Computed values

HSE06 run on NbHf4N5 (I4/m, No. 87), (001) facet, 4.5 Å thick layer finished: workfunction = 2.53 eV
PBEsol run on GaNi2Ta (Fm-3m, No. 225), (110) facet, 8.4 Å thick layer finished: workfunction = 4.55 eV
r2SCAN+D3(BJ) run on Pt4MoHfSi6 (Pm, No. 6), Ga_{Si} (next to 2 Hf, 2 Mo and 2 Pt), site fraction 1/12 (remark: doubtful: it includes the strain energy of another functional's geometry) finished: substitutional energy = 0.64 eV
r2SCAN+SOC run on rhombohedral BaBiO3 (R-3), (10-10) surface, 7.1 Å film finished: electron affinity χ = 3.89 eV
PBEsol run on Sc3AsS2 (C2/m) finished: density of states within about 0.4 eV of the Fermi energy = 0.428 states/eV per atom, G_Hill = 61.50 GPa, E_Hill = 153.7 GPa, VRH Poisson's ratio = 0.250, longitudinal sound velocity vl (polycrystalline) = 6.614 km s⁻¹, polycrystalline transverse sound velocity = 3.819 km s⁻¹
mBEEF run on HfGeO4 (P21212), neutral O interstitial, 24-atom cell, from the pure elements (remark: doubtful: it includes the strain energy of another functional's geometry) finished: E_form = 2.31 eV
HSE03 run on Mo2WCr3C6 (P3m1, No. 156), Vac_{C}[0] (site 4 of 6), cell size N_atoms = 48 finished: density of states within about 0.4 eV of the Fermi energy = 0.255 states/eV per atom
r2SCAN run on InGaBi2 (I-42d), (110) surface, 9.2 Å film finished: calculated lowest direct band-gap energy E_dir = 0.386 eV